{"compound": "amorphous In-Zn oxide (In:Zn = 1:3)", "system": "O atom (neighbours Zn at 1.94 Å (which has 3 O), Zn at 1.95 Å (4 O), In at 2.10 Å (6 O), Zn at 2.16 Å (4 O); 2.48 Å from the defect) at interstitial H (charge -1; as H on metal; nearest metals Zn at 1.7 Å, Zn at 1.8 Å, Zn at 2.5 Å, Zn at 2.6 Å and Zn at 3.0 Å)", "method": "LAK on r²SCAN geometries", "remark": "such values missed their lab check; a learned potential made the glass; usually not the lowest form at this charge; includes a lasting rearrangement of the glass", "C_Q (e²qQ/h) of ¹⁷O [MHz]": 2.64, "η_Q": 0.20}
{"compound": "amorphous multicomponent oxide with In, Ga and Zn cations in a mole ratio of 2:1:1", "system": "O atom (bonded to 1 Ga and 3 Zn; 3.82 Å from the defect) at an O vacancy holding two H (charge +2; as one H on metal and a hydroxyl; the missing O was bonded to 1 In, 1 Ga and 1 Zn; nearest metals Ga at 1.8 Å, Zn at 2.1 Å, In at 2.1 Å, Ga at 3.0 Å and Zn at 3.6 Å)", "method": "HSE06 on r²SCAN geometries", "remark": "such values missed their lab check; a learned potential made the glass; includes a lasting rearrangement of the glass", "C_Q (e²qQ/h) of ¹⁷O [MHz]": 3.55}
{"compound": "amorphous In-Ga-Zn oxide (In:Ga:Zn = 1:3:6)", "system": "O atom (bonded to 2 Ga and 1 Zn at 1.85 to 1.99 Å), defect-free, quenched sample 3", "method": "r²SCAN with semicore states", "remark": "such values missed their lab check; a learned potential made the glass", "C_Q (e²qQ/h) of ¹⁷O [MHz]": 5.41}
{"compound": "a-InGaZnO4 (low density, 5.53 g/cc)", "system": "O atom (bonded to 2 In and 1 Ga; 3.45 Å from the defect) at an O vacancy holding one H (charge +1; as H on metal; the missing O was bonded to 2 In and 1 Ga; nearest metals Ga at 2.0 Å, In at 2.1 Å, In at 2.7 Å, Ga at 3.0 Å and Zn at 3.3 Å)", "method": "DFT (r2SCAN)", "remark": "such values missed their lab check; a learned potential made the glass", "C_Q (e²qQ/h) of ¹⁷O [MHz]": 5.16, "η_Q": 0.57}
{"compound": "non-crystalline In2O3", "system": "O atom (bonded to 3 In; 3.05 Å from the defect) at an O vacancy (charge +2; the missing O was bonded to 3 In; nearest metals In at 2.5 Å, In at 2.9 Å, In at 3.2 Å, In at 3.6 Å and In at 3.8 Å)", "method": "DFT (r2SCAN)", "remark": "such values missed their lab check; a learned potential made the glass; includes a lasting rearrangement of the glass", "C_Q (e²qQ/h) of ¹⁷O [MHz]": 3.65, "η_Q": 0.52}
{"compound": "a-InZnO (In:Zn = 1:2)", "system": "O atom (bonded to 1 In and 2 Zn; 3.52 Å from the defect) at an O vacancy (charge 0; the missing O was bonded to 2 In and 2 Zn; nearest metals In at 2.0 Å, Zn at 2.0 Å, Zn at 2.1 Å, In at 2.4 Å and Zn at 3.4 Å)", "method": "LAK on r²SCAN geometries", "remark": "such values missed their lab check; a learned potential made the glass; it may ionize in a larger cell", "C_Q (e²qQ/h) of ¹⁷O [MHz]": 4.46}
{"compound": "amorphous multicomponent oxide with In, Ga and Zn cations in a mole ratio of 1:1:4", "system": "O atom (bonded to 2 In, 1 Ga and 1 Zn at 1.89 to 2.28 Å), defect-free, melt-quenched sample 3", "method": "r²SCAN with semicore states", "remark": "such values missed their lab check; a learned potential made the glass; the sign means little, as η is near 1", "C_Q (e²qQ/h) of ¹⁷O [MHz]": -2.18}
{"compound": "amorphous multicomponent oxide with In, Ga and Zn cations in a mole ratio of 1:1:2", "system": "O atom (bonded to 2 In, 1 Ga and 1 Zn at 1.94 to 2.23 Å), defect-free, melt-quenched sample 3", "method": "r²SCAN with semicore states", "remark": "such values missed their lab check; a learned potential made the glass", "C_Q (e²qQ/h) of ¹⁷O [MHz]": -3.66}
{"compound": "amorphous multicomponent oxide with In, Ga and Zn cations in a mole ratio of 4:1:1", "system": "O atom (bonded to 3 In and 1 Zn at 2.00 to 2.22 Å), defect-free, melt-quenched sample 3", "method": "HSE06 on r²SCAN geometries", "remark": "such values missed their lab check; a learned potential made the glass", "C_Q (e²qQ/h) of ¹⁷O [MHz]": -1.80}
{"compound": "amorphous multicomponent oxide with In, Ga and Zn cations in a mole ratio of 5:1:3", "system": "O atom (bonded to 2 In, 1 Ga and 1 Zn; 2.48 Å from the defect) at interstitial H (charge -1; as H on metal; nearest metals In at 1.8 Å, Zn at 1.9 Å, In at 2.7 Å, Zn at 2.8 Å and Zn at 3.6 Å)", "method": "HSE06 on r²SCAN geometries", "remark": "such values missed their lab check; a learned potential made the glass; usually not the lowest form at this charge", "C_Q (e²qQ/h) of ¹⁷O [MHz]": -3.02}
{"compound": "amorphous multicomponent oxide with In, Ga and Zn cations in a mole ratio of 3:1:2", "system": "O atom (bonded to 4 In at 2.12 to 2.22 Å), defect-free, melt-quenched sample 7", "method": "HSE06 on r²SCAN geometries", "remark": "such values missed their lab check; a learned potential made the glass", "C_Q (e²qQ/h) of ¹⁷O [MHz]": -2.09}
{"compound": "amorphous In-Zn oxide (In:Zn = 5:1)", "system": "O atom (bonded to 3 In and 1 Zn; 2.90 Å from the defect) at interstitial H (charge -1; as a hydroxyl; nearest metals Zn at 2.4 Å, Zn at 2.5 Å, In at 2.7 Å, In at 2.7 Å and In at 3.5 Å)", "method": "HSE06 on r²SCAN geometries", "remark": "such values missed their lab check; a learned potential made the glass; it may ionize in a larger cell; metals trap two of the electrons, and in HSE06 such forms are almost never as stable as charge +1; includes a lasting rearrangement of the glass", "C_Q (e²qQ/h) of ¹⁷O [MHz]": -1.62}
{"compound": "amorphous multicomponent oxide with In, Ga and Zn cations in a mole ratio of 1:4:1", "system": "O atom (bonded to 2 Ga and 1 Zn at 1.85 to 1.94 Å), defect-free, melt-quenched sample 2", "method": "LAK on r²SCAN geometries", "remark": "such values missed their lab check; a learned potential made the glass", "C_Q (e²qQ/h) of ¹⁷O [MHz]": 3.93}
{"compound": "amorphous In-Ga-Zn oxide (In:Ga:Zn = 4:2:3)", "system": "O atom (bonded to 2 In and 2 Ga; 3.43 Å from the defect) at an O vacancy holding one H (charge +1; as H on metal; the missing O was bonded to 3 In; nearest metals In at 2.1 Å, In at 2.2 Å, In at 2.4 Å, In at 3.1 Å and In at 3.2 Å)", "method": "HSE06 on r²SCAN geometries", "remark": "such values missed their lab check; a learned potential made the glass; the sign means little, as η is near 1", "C_Q (e²qQ/h) of ¹⁷O [MHz]": -2.21}
{"compound": "amorphous multicomponent oxide with In, Ga and Zn cations in a mole ratio of 3:2:1", "system": "O atom (bonded to 1 In and 2 Ga; 2.62 Å from the defect) at an O vacancy (charge +2; the missing O was bonded to 3 In and 1 Ga; nearest metals Ga at 2.1 Å, In at 2.3 Å, In at 2.4 Å, In at 2.8 Å and Zn at 2.9 Å)", "method": "HSE06 on r²SCAN geometries", "remark": "such values missed their lab check; a learned potential made the glass; includes a lasting rearrangement of the glass", "C_Q (e²qQ/h) of ¹⁷O [MHz]": 4.97}
{"compound": "amorphous multicomponent oxide with In, Ga and Zn cations in a mole ratio of 2:1:2", "system": "O atom (bonded to 2 In and 1 Zn; to 3 In and 1 Zn without the defect; 2.79 Å from the defect) at an O vacancy (charge 0; the missing O was bonded to 3 In and 1 Ga; nearest metals Ga at 1.8 Å, In at 2.0 Å, In at 2.4 Å, In at 2.5 Å and Ga at 3.5 Å)", "method": "LAK on r²SCAN geometries", "remark": "such values missed their lab check; a learned potential made the glass", "C_Q (e²qQ/h) of ¹⁷O [MHz]": 3.74}